* polar o-ZrO2 with 6.25% of the cations replaced by Ba and 3.12% of the O sites left vacant as compensation, (111) film, ε_xx = ε_yy = +2%, single SQS cell (Zr30Ba2O62), lowest unconstrained switching pathway found, 32 f.u. switched: HSE06 on r²SCAN+rVV10 geometries (remark: not checked against measurements; the polar phase is strongly distorted) polarization switching barrier 51.6 meV per formula unit
* Ge(111), with one H on each top Ge atom, etch step (*Ge)SiH2Cl + HCl(g) → *GeH + SiH2Cl2(g) (HCl breaking the last Si-Ge back bond), 1.25 nm² cell: HSE06-D3(BJ)//r²SCAN+rVV10 (remark: its k-points omit Γ, so the gap may be too wide) lowest unoccupied eigenvalue of the reacted slab, referenced to the vacuum level, with no gas-phase products present -3.05 eV
* amorphous In-Zn oxide (In:Zn = 1:3), In atom (bonded to 5 O; to 6 O without the defect; 3.35 Å from the defect) at an O vacancy holding two H (charge +2; as one H on metal and a hydroxyl; the missing O was bonded to 1 In and 3 Zn; nearest metals In at 1.9 Å, Zn at 2.2 Å, Zn at 2.2 Å, Zn at 2.3 Å and In at 3.3 Å): LAK on r²SCAN geometries (remark: such values missed their lab check, which had only other elements; a learned potential made the glass) C_Q(¹¹⁵In) 116 MHz
* amorphous In-Ga-Zn oxide (In:Ga:Zn = 2:3:1), O atom (bonded to 3 In; 3.58 Å from the defect) at an O vacancy holding one H (charge -1; as H on metal; the missing O was bonded to 2 In and 1 Ga; nearest metals In at 1.6 Å, Ga at 2.4 Å, In at 2.4 Å, Ga at 2.8 Å and Zn at 3.1 Å): HSE06 on r²SCAN geometries (remark: such values missed their lab check; a learned potential made the glass; metals trap two of the electrons, and in HSE06 such forms are almost never as stable as charge +1) C_Q(¹⁷O) 6.02 MHz
* perovskite-type LaLuO3, (110) film, biaxial ε_∥ = -2%, SG Pnma: r²SCAN+rVV10 (remark: not checked against measurements) average La bond length 2.487 Å, shortest bond distance involving lanthanum 2.349 Å, effective coordination number of La 6, largest lanthanum shift from the ideal position 0.32 Å, average Lu bond length 2.179 Å, shortest bond distance involving lutetium 2.164 Å
* a 2-atom Ru cluster on monolayer MoTe2, lowest form found, unreacted with the surface: rev-vdW-DF2 (remark: the same calculation in r2SCAN+rVV10 missed its lab check; rests on an intact structure that is metastable against reacting with the surface; a cluster changed between flat and heaped in this method; the flat form isn't level) formation energy per atom relative to the bulk metal 3.86 eV, binding energy per atom relative to free atoms (positive = bound) 3.30 eV
* Mo-substituted rutile GeO2 (P42/mnm) ([Mo] = 2.2×10²¹ cm⁻³, 6.25% of Ge sites), neutral dopants in a periodic supercell, undoped r2SCAN lattice parameters, without SOC: LAK on r²SCAN geometries (remark: not checked against measurements) computed centroid of the lowest majority-spin in-gap impurity band above the VBM 0.96 eV, computed onset of the lowest majority-spin impurity band in the gap relative to E_VBM 0.85 eV, computed maximum energy of the lowest majority-spin defect band in the gap above the valence band edge 1.03 eV, filling of the lowest majority-spin dopant-induced band inside the gap 100 %, PDOS weight on Mo of the lowest majority-spin in-gap impurity state 79 %, weight on atoms neighboring Mo of the lowest majority-spin impurity band in the band gap 7 %
* B1-phase AlN with Li occupying 2.08% and Ti occupying 4.17% of cation sites, relaxed lattice parameters and positions (zero stress), one Al45Ti2LiN48 SQS, no configurational averaging: r2SCAN (remark: the same calculation in r2SCAN+rVV10 missed its lab check) energy above the wurtzite phase 289.9 meV per formula unit
* amorphous In-Ga-Zn oxide (In:Ga:Zn = 2:1:3), 12 non-hydroxyl O atoms (those within 4 Å of the defect) at interstitial H (charge +1; as a hydroxyl; nearest metals Zn at 2.4 Å, Zn at 2.5 Å, Zn at 2.6 Å, Ga at 2.9 Å and Zn at 3.2 Å): r2SCAN (remark: not checked against measurements; a learned potential made the glass; includes a lasting rearrangement of the glass; without the cell's charged background, about 0.2 eV higher per unit of positive charge) average defect-induced change in the initial-state O 1s binding energy of the same atoms 0.02 eV
* bare Cu(110) slab, Si atom (in C3H9Si; bonded to 3 C, and to 2 Cu of the surface) of the adsorbed product of the step SiMe3(NMe2) → SiMe3* + NMe2*, θ = 0.93 nm⁻²: r²SCAN+rVV10 (remark: the product may have lower forms) r(Si-C) 1.89 Å, min. Si-Cu bond length (to surface) 2.37 Å, maximum Si–Cu bond distance to the substrate 2.51 Å, height above the topmost non-hydrogen atom of the adsorbate-free surface 2.1 Å
* beta-Si3N4 (0001) surface bearing 6.0 NH2 and 6.0 NH per nm², etch step (*N)2(*NH)SiF + HF(g) + NH3(g) → (*N)(*NH)SiF2 + *NH + NH3(g) (HF breaking the Si-N back bond (to *N), with NH3 as the proton's relay), simulation cell with a 1.50 nm² cross-section parallel to the surface: HSE06-D3(BJ)//r²SCAN+rVV10 (remark: not checked against measurements; a better way to the gas may need less) E_des of the gaseous product 0.22 eV
* the second transition state in the aqueous cleavage of the Si-O bond of SiF-O at a corner of the prism Si6O9, on the edge between its two triangles, whose other corners bear H (a cluster model of SiO2) by H3PO4, 3 further explicit waters, etchant at 1 mol/L, associative path; at this point: Si-O forms and H transfer: ωB97M-V/SMD//B3LYP-D4 Wiberg bond index of the Si–O bond to the leaving group 0.64, IAO charge on the central Si atom 1.91 e, charge of the departing O atom in the intrinsic atomic orbital basis -1.00 e
* cubic SrTiO3 (Pm-3m) doped with Hf on 3.7% of the Ti sites (6.2×10²⁰ cm⁻³), neutral dopants in a periodic supercell, undoped r2SCAN lattice parameters, without SOC: LAK on r²SCAN geometries (remark: not checked against measurements; forms that distort the whole host were lower) computed energy gap between the highest occupied and lowest unoccupied bands of the doped cell on the k-point mesh 2.523 eV
* gas-phase abstraction reaction of MoI4 with CH3 to give MoI3 and CH3I: PBE0-D3(BJ)//ωB97X-D3(BJ) (remark: the same calculation in ωB97M-V missed its lab check on transition metals' reaction enthalpies) enthalpy of reaction at 298 K -10.5 kJ/mol
* Pt2Al3 (P-3m1), free-standing 1.18 nm diameter [2-1-10] nanowire, 29 atoms per repeat, as Al17Pt12: PBEsol on rescaled r²SCAN geometries (remark: partly reconstructed from the ideal cut) g(E_F), electronic density of states per atom at the Fermi level 0.383 states/(eV atom)
* CH3C(CH)O* → CH2C(CH)O* + H*, Al/Cu-terminated η2-CuAl(001), axes b < c < a: RPBE//rev-vdW-DF2 activation barrier relative to the adsorbed reactant 1.59 eV
* alpha-quartz SiO2 (P3221), Ga on Si's site next to interstitial Cu, charge -1, spin 1/2, about C1 symmetry, nucleus: Si with 4 O at 1.64 to 1.72 Å and 1 Cu at 2.34 Å, 2.34 Å from the atom with the most spin: HSE06 (remark: this charge is never the stable one) site spin magnetisation (Voronoi-cell integration) 0.205 electrons, s-projected spin magnetization within the atom's PAW sphere 0.032 electrons, N_p↑ − N_p↓ in the atom's PAW sphere 0.052 electrons, d-orbital spin population in the atom's PAW sphere 0.024 electrons
* cubic SrTiO3, chromium interstitial: DD-RSH-CAM Cr–O nearest-neighbour bond length for charge 0 1.95 Å
* P21/c monoclinic phase of HfO2 with La dopants at 12.5% of cation sites and charge-neutralizing O vacancies at 3.12% of sites, polar-phase (001) in-plane lattice, ε_∥ = +2%, this phase in its lowest-energy epitaxial orientation, single quasirandom Hf28La4O62 supercell: r2SCAN (remark: not checked against measurements) shortest axis of the pseudocubic unit cell 5.200 Å, intermediate pseudocubic lattice parameter 5.209 Å, largest pseudocubic lattice parameter 5.395 Å
* (001)-oriented polar orthorhombic Hf0.5Zr0.5O2 (space group Pca2_1) between short-circuited titanium-terminated TiN(111) electrodes, 8 cation planes thick, ordered alloy, rock-salt TiN strained to fit the film, abrupt single-domain model, polarization counted from cubic fluorite, with W in place of the metal of the electrode's first plane at its top interface, at the top electrode: PBEsol with a finer k-mesh on r²SCAN+rVV10 geometries (remark: the same calculation in r2SCAN+rVV10 missed its lab check; includes any change in the interface's bonding) change in electron Schottky barrier height on polarization reversal (P away from minus toward the electrode) -0.25 eV
* aqueous conversion of [Fe(C7H5O2)(H2O)5]²⁺ (octahedral, sextet, ligand bound by 1 carboxyl O) to [Fe(C7H6O2)(OH)(H2O)4]²⁺ (octahedral, sextet, ligand bound by 1 carboxyl O, protonated at carboxyl O), balanced by liquid water; ligand, in any protonation state: benzoate: ωB97M-V/SMD//B3LYP-D4 with no outer waters (remark: not checked against measurements) standard ΔG at 25 °C 1.6 kJ/mol
* a-In-Ga-O (cation ratio In:Ga = 1:2), O atom (bonded to 3 In and 1 Ga at 1.99 to 2.20 Å), non-defective cell, melt-quench realization 4: LAK on r²SCAN geometries (remark: such values missed their lab check; a learned potential made the glass) C_Q(¹⁷O) -1.28 MHz
* ferroelectric orthorhombic HfO2, nitrogen incorporated on the oxygen sublattice paired with scandium incorporated on the hafnium sublattice, charge +3, spin 1/2, on the O site with 3 Hf at a mean 2.10 Å, about C1 symmetry, nucleus: Hf with 7 O at 2.08 to 2.30 Å, 3.05 Å from the atom with the most spin: DD-PBE0 on HSE06 geometries (remark: the electron may be partly the host's own; the isotropic part lacks core polarization) ¹⁷⁷Hf Fermi contact hyperfine interaction 26.6 MHz, ¹⁷⁷Hf dipolar HFC A_dip (A∥ = A_iso + 2A_dip) 3.34 MHz
* a Ga dangling bond (backed by three N) near the interface of HfO2 on GaN(0001), 0.7 Å into the GaN from interface 1, the Ga face, (0001), of GaN against HfO2, total charge 0, reaction: Ga-H + H′2 → Ga-H′ + HH′: r2SCAN (remark: one path at one site in one model; not checked against measurements) reactant-state energy measured from the neutral passivated site and a gas-phase H2 molecule at infinite separation 0.48 eV, transition-state energy relative to the isolated neutral passivated site and gas-phase H2 1.99 eV, E_FS relative to isolated neutral passivated site + H2(g) 0.48 eV
* rutile TiO2 with 1 Nd for Ti and 1 Ta for Ti in 16 formula units, lowest arrangement found, stress-free, space group Cm, the ideal rutile cell's axes a ≤ b: r²SCAN+rVV10 (remark: not checked against measurements; the rutile cell is partly reconstructed; the rutile cell can't hold a distortion that may lower it; the cell is polar, so this may be a frozen ferroelectric's response; undoped rutile TiO2 comes out much too soft; includes local shifts around the defects) ionic polarisation (point-charge model, formal valences) 13.0 μC/cm²
* Ga2O3 in the amorphous phase, Ga atom (bonded to 4 O and 1 H; to 4 O without the defect; 1.85 Å from the defect) at interstitial H (charge -1; as H on metal; nearest metals Ga at 1.6 Å, Ga at 1.8 Å, Ga at 2.8 Å, Ga at 2.8 Å and Ga at 3.0 Å): LAK on r²SCAN geometries (remark: such values missed their lab check; a learned potential made the glass; usually not the lowest form at this charge; includes a lasting rearrangement of the glass) C_Q(⁷¹Ga) 14.6 MHz
* antipolar orthorhombic (Pbca) HfO2 with Y on 12.5% of the cation sites and compensating vacancies on 3.12% of the O sites, clamped to the polar phase's (111) plane at +2% biaxial strain, in its own lowest orientation, one quasi-random Hf28Y4O62 cell: r²SCAN+rVV10 mean Y charge state from Bader partitioning, positive for electron loss 2.25 e, mean Hf charge state from Bader partitioning, positive for electron loss 2.73 e, mean O charge state from Bader partitioning, positive for electron loss -1.38 e
* F on O's site in amorphous In2O3, at an O site originally bonded to In at 2.06 Å, In at 2.13 Å, In at 2.21 Å, In at 2.44 Å: DD-PBE0 (remark: a learned potential made the glass; not checked against measurements; one site in one model) Fermi level, counted upwards from the conduction band minimum, at which the ion takes two electrons and parts into a neutral O vacancy and a distant ion (charge +1) 0.26 eV
* amorphous In-Ga-Zn oxide (In:Ga:Zn = 1:1:4), O atom (bonded to 4 Zn; 2.94 Å from the defect) at an O vacancy (charge 0; the missing O was bonded to 2 Ga and 2 Zn; nearest metals Ga at 1.5 Å, Ga at 1.6 Å, Zn at 2.5 Å, Zn at 2.8 Å and Zn at 3.3 Å): r2SCAN (remark: such values missed their lab check; a learned potential made the glass; includes a lasting rearrangement of the glass; the sign means little, as η is near 1) C_Q(¹⁷O) -2.15 MHz, quadrupole asymmetry parameter η 0.93
* cubic Al8SbAs7 (F-43m), boron incorporated on the arsenic sublattice, ordered alloy, 4b site with 4 Al nearest neighbors at an average distance of 2.48 Å, under the growth conditions most favorable for the defect, Δμ_B = -0.09 eV and Δμ_As = -1.25 eV relative to the elemental phases: r²SCAN with HSE06 band edges (remark: not checked against measurements) ΔE_f(q = -2) with the Fermi energy at the VBM 3.88 eV, formation energy (E_F = E_g/2) 2.22 eV
* Ge at the [1-100](11-21) STGB in hcp Ru (tilt axis [1-100], boundary plane (11-21)), 0.84 nm² per solute atom: PBEsol (remark: only its sign in r2SCAN was checked against measurements) Rice-Wang strengthening energy per solute atom (positive = strengthening, negative = embrittling), solute in its most stable site on either fracture surface -1.87 eV
* the gas-phase dissociative ionization e⁻ + GaCpMe2 → GaMe2⁺ + Cp + 2 e⁻: CCSD(T)//ωB97X-D3(BJ) (remark: not checked against measurements) reaction threshold energy from thermochemistry at 0 K 9.00 eV